Calculated properties

CoCuAl2 (P4/mmm)
functional: PBE
density of states within about 0.2 eV of the Fermi level: 0.484 states/eV per atom
mean Fermi velocity: 4.357 10⁵ m/s